First-principles data

GFN1-xTB (tight binding) gives rock-salt InN a polycrystalline longitudinal sound velocity of 5.430 km/s, a S-wave velocity of the polycrystalline material of 3.107 km/s and a θ_D^el of 423.0 K. When InN (P63mc) is measured, the Debye temperature is 660 K (calorimetric, fit over narrow temperature range, heat capacity Debye fit). DFT (r2SCAN) gives Au3Pd (#221) (with the lattice vectors of Au3Cu) a polycrystalline longitudinal sound velocity of 3.768 km/s, a S-wave velocity of the polycrystalline material of 1.397 km/s and a θ_D^el of 185.9 K. SevenNet-l3i5 (machine-learned potential) gives TaMoCo4 (#216) a polycrystalline longitudinal sound velocity of 5.542 km/s, a S-wave velocity of the polycrystalline material of 2.867 km/s and a θ_D^el of 413.0 K. PET-OMat-S (machine-learned potential) gives LiSrTiH6 (#216) a polycrystalline longitudinal sound velocity of 5.452 km/s, a S-wave velocity of the polycrystalline material of 3.127 km/s and a θ_D^el of 443.9 K. DFT (PBE) predicts that Ge (P43212) has a polycrystalline longitudinal sound velocity of 4.409 km/s, a S-wave velocity of the polycrystalline material of 2.759 km/s and a θ_D^el of 324.7 K. When Ge (Fd-3m) is measured, the longitudinal speed of sound is 5.41 km/s and the transverse speed of sound is 3.1 km/s (293 K). When Ge (diamond, Fd-3m) is measured, the Debye temperature is 370 K (0 K). SevenNet-l3i5 (machine-learned potential) gives cubic perovskite LaAlO3 a polycrystalline longitudinal sound velocity of 7.359 km/s, a S-wave velocity of the polycrystalline material of 4.202 km/s and a θ_D^el of 623.9 K. PET-OMat-S (machine-learned potential) predicts that GaSb (with the lattice vectors of GaBi) has a polycrystalline longitudinal sound velocity of 3.433 km/s, a S-wave velocity of the polycrystalline material of 2.237 km/s and a θ_D^el of 225.7 K. Experiment gives unstrained GaSb (F-43m) a longitudinal speed of sound of 4.3 km/s and a transverse speed of sound of 2.52 km/s. Experiment gives unstrained GaSb (cubic, F-43m) a Debye temperature of 269 K (300 K). PW91 gives B2 IrGa (with the lattice vectors of IrAl) (remark: doubtful: differences from other cells or methods may come from unequal k-meshes, smearings or other settings) a polycrystalline longitudinal sound velocity of 5.117 km/s, a S-wave velocity of the polycrystalline material of 2.357 km/s and a θ_D^el of 329.9 K.